DFT results

orthorhombic F₈InMoNa₂ in Cmmm, orthorhombic was studied in r²SCAN + spin-orbit coupling, where its spin magnetisation equals 0.21 T.

tetragonal ordered Li₂Se₀.₅S₀.₅ in P4/mmm, tetragonal was studied in r²SCAN, where its electron mass (in the ab plane) equals 0.45 m_e and its electron mass (along c) equals 0.31 m_e.